{"formula": "wurtzite ZnO", "sg": "No. 186", "xc": "DFT (PBEsol)", "formation energy [eV per atom]": -1.47, "measured": "formation enthalpy = -348.3 kJ/mol (zincite, 298 K)"}
{"formula": "AuHf₂", "sg": "No. 139", "xc": "LAK", "formation energy [eV per atom]": -0.40}